Simulation summary

[DFT-r2SCAN] YbBr2 (Pbca), (210) surface (remark: perhaps lowered by a distortion): surface energy per unit area = 0.35 J/m^2
[r2SCAN+rVV10] SbAs3Te6 (Cm): volume = 30.4 A^3/atom
[r2SCAN+D4] CdC2N2H10Cl4 (P21/c): magnetic moment = 0.00 μB per atom
[DFT-r2SCAN] Fe2Al(22-1) (C2/m): surface energy per unit area = 2.13 J/m^2
[DFT-HSE06] ZnIn2GeO6 (R3): B (HSE06) = 137 GPa, G_HSE06 = 65 GPa, E (HSE06) = 168 GPa
[DFT-r2SCAN] Cs3AuGe4 (Pmmn), (110) surface (remark: on (110), C next to Cs, H to Cs and Ge): activation barrier Ea for dissociative adsorption of CH4(g) calculated with the r2SCAN functional = 1.957 eV, r2SCAN energy of CH4 fragments coadsorbed on neighboring sites = 1.49 eV, ETS for CH4 dissociation in r2SCAN = 1.96 eV
[r2SCAN+rVV10] PbMgCdO4 (P4122): ΔEf = -1.70 eV/atom
[DFT-r2SCAN] La6CoIn2 (C2/m): elongation of the equilibrium crystal shape = 1.01, degree of flatness of the equilibrium particle shape = 1, area fraction of the dominant facet family in the Wulff shape = 45 %, weighted surface energy γ̄ (Wulff shape) = 0.615 J/m^2, ΔEf (5 nm particle) = -0.191 eV/atom, Wadell sphericity of the Wulff polyhedron = 0.89
[r2SCAN+rVV10] CsSn4S8 (R-3m): ΔEf = -0.65 eV/atom
[r2SCAN+rVV10] PbIn2S4 (Pnma): ΔEf = -0.77 eV/atom
[DFT-r2SCAN] MnCo4Ge6 (P-3m1): calculated density = 7.85 g/cm3, energy above the lowest-energy combination of other phases = 231 meV atom⁻¹, cohesive energy Ec = 4.03 eV/atom, DOS(EF) = 0.35 per eV per atom
[DFT-r2SCAN] Hf3Al3N(111) (Fd-3m): surface energy per unit area = 1.82 J/m^2